r2SCAN predicts that Mn6PtNiN2 [P4/mmm, tetragonal] has an atomic volume of 10.2 Å3/atom.